Calculated properties

SevenNet-l3i5 (machine-learned potential) gives TiCrC (R3m, rhombohedral) a lowest optical phonon frequency at Γ (imaginary shown as negative) of 161.2 cm-1. MACE-MPA-0 (machine-learned potential) gives Na$_2$YSbTe$_4$ (P2/m, monoclinic) a lowest optical phonon frequency at Γ (imaginary shown as negative) of 36.30 cm-1. hybrid DFT (HSE06) gives TiPt2Al (P4/mmm) (-1% biaxial strain in the (001) plane) a lowest optical phonon frequency at Γ (imaginary shown as negative) of 80.24 cm-1. hybrid DFT (HSE06) gives MgSn$_2$Sb$_2$ (R$\bar{3}$m, rhombohedral) a lowest optical phonon frequency at Γ (imaginary shown as negative) of 55.32 cm-1. PET-OMat-S (machine-learned potential) gives NaAcFeH6 (P3m1) a lowest optical phonon frequency at Γ (imaginary shown as negative) of 130.5 cm-1. PET-OMat-S (machine-learned potential) predicts that NbWAl$_{10}$ (P312, trigonal) has a lowest optical phonon frequency at Γ (imaginary shown as negative) of 134.1 cm-1. DFT (PBEsol) predicts that HgGa$_2$O$_2$Se$_2$ (P1, triclinic) has a lowest optical phonon frequency at Γ (imaginary shown as negative) of 52.79 cm-1. rVV10 predicts that VNi$_2$S$_6$ (C2/m, monoclinic) has a lowest optical phonon frequency at Γ (imaginary shown as negative) of -175.9 cm-1. MACE-MPA-0 (machine-learned potential) predicts that Sc$_2$Nb$_2$O$_7$ (Fd$\bar{3}$m, cubic) has a lowest optical phonon frequency at Γ (imaginary shown as negative) of -307.2 cm-1. SevenNet-0 (machine-learned potential) gives AgF$_2$H (R$\bar{3}$m, rhombohedral) a lowest optical phonon frequency at Γ (imaginary shown as negative) of 105.1 cm-1. MACE-MPA-0 (machine-learned potential) gives Mo5V3 (Cmmm) a lowest optical phonon frequency at Γ (imaginary shown as negative) of 179.3 cm-1. DFT (PBEsol) predicts that TiV$_6$Mn$_2$ (C2/m, monoclinic) has a lowest optical phonon frequency at Γ (imaginary shown as negative) of 100.8 cm-1. rev-vdW-DF2 gives Hf3TeS5 (P31m) a lowest optical phonon frequency at Γ (imaginary shown as negative) of 56.47 cm-1. PET-MAD-S 1.6 (machine-learned potential) predicts that K$_2$CuAuI$_6$ (I4/mmm, tetragonal) has a lowest optical phonon frequency at Γ (imaginary shown as negative) of -37.17 cm-1. DFT (PBEsol) predicts that Ba2YNbO6 (Fm-3m) (+1% uniaxial strain along [111]) has a lowest optical phonon frequency at Γ (imaginary shown as negative) of -101.8 cm-1, an average electronic part of the relative permittivity of 4.877, a static refractive index n(0) averaged over directions of 2.208 and an optical birefringence (extraordinary minus ordinary) of 0.002. DFT (r2SCAN) gives ordered Sn$_{0.5}$Ge$_{0.5}$Te$_2$ (P$\bar{4}$2c, tetragonal) (remark: doubtful: it relaxed to a cell whose proportions differ from the given one's by over 8%) a lowest optical phonon frequency at Γ (imaginary shown as negative) of 33.63 cm-1.